Formula & Symmetry & System & Method & Result & observed \\
\hline
tetragonal ordered Ta$_{0.5}$Nb$_{0.5}$Pd & No. 123 & - & MACE-MPA-0 (machine-learned potential) & second-order elastic constant C$_{44}$ 96.86 GPa; Poisson's ratio (Hill) 0.349 & - \\
tetragonal La$_{2}$ScAg$_{3}$ & No. 123 & - & PET-OMat-S (machine-learned potential) & second-order elastic constant C$_{44}$ 21.40 GPa; Poisson's ratio (Hill) 0.379; longitudinal wave speed c$_{L}$ in a polycrystal 3.249 km/s; polycrystalline shear wave velocity 1.435 km/s; Debye temperature from elastic constants 164.3 K & - \\
tetragonal ordered AlW$_{0.5}$Mo$_{0.5}$ & No. 99 & - & PET-MAD-S 1.6 (machine-learned potential) & second-order elastic constant C$_{44}$ 125.2 GPa; Poisson's ratio (Hill) 0.262; longitudinal wave speed c$_{L}$ in a polycrystal 5.723 km/s; polycrystalline shear wave velocity 3.252 km/s; Debye temperature from elastic constants 433.5 K & - \\
Ta2WIr & Fm-3m & - & DFT (PBEsol) & second-order elastic constant C$_{44}$ 126.1 GPa; Poisson's ratio (Hill) 0.319; longitudinal wave speed c$_{L}$ in a polycrystal 4.782 km/s; polycrystalline shear wave velocity 2.467 km/s; Debye temperature from elastic constants 325.4 K & - \\
hexagonal Zr$_{4}$SbC$_{2}$As & No. 187 & - & PET-OMAD-S (machine-learned potential) & second-order elastic constant C$_{44}$ 118.4 GPa; Poisson's ratio (Hill) 0.261; longitudinal wave speed c$_{L}$ in a polycrystal 5.959 km/s; polycrystalline shear wave velocity 3.388 km/s; Debye temperature from elastic constants 438.4 K & - \\
MgIn2TiO6 & R3 & - & MACE-MPA-0 (machine-learned potential) & second-order elastic constant C$_{44}$ 62.19 GPa; Poisson's ratio (Hill) 0.302; longitudinal wave speed c$_{L}$ in a polycrystal 6.471 km/s; polycrystalline shear wave velocity 3.446 km/s; Debye temperature from elastic constants 503.8 K & - \\
hexagonal ScTiB$_{4}$ & No. 191 & 1 + 1 superlattice & PET-OMAD-S (machine-learned potential) & second-order elastic constant C$_{44}$ 201.1 GPa; Poisson's ratio (Hill) 0.113; longitudinal wave speed c$_{L}$ in a polycrystal 10.78 km/s; polycrystalline shear wave velocity 7.123 km/s; Debye temperature from elastic constants 1113 K & Sc0.5Ti0.5B2 (alloy, P6/mmm): Debye temperature 1060 K (calorimetric) \\
tetragonal La$_{4}$SnSe$_{2}$S & No. 139 & - & PET-OMat-S (machine-learned potential) & second-order elastic constant C$_{44}$ 17.79 GPa; maximum zone-centre vibrational frequency of the computational cell 234.2 cm^-1; E$_{mix}$ (ref. La$_{4}$SnSe$_{3}$ and La$_{4}$SnS$_{3}$, both I4/mmm) 0.243 meV/atom; Poisson's ratio (Hill) 0.285; longitudinal wave speed c$_{L}$ in a polycrystal 4.142 km/s; polycrystalline shear wave velocity 2.272 km/s & - \\